Calculated properties

- MoWCGe (space group P3m1, no. 156): PBEsol elastic Debye temperature 523.8 K
- HgBeS$_{2}$ (space group P$\bar{4}$m2, no. 115): PBEsol elastic Debye temperature 286.1 K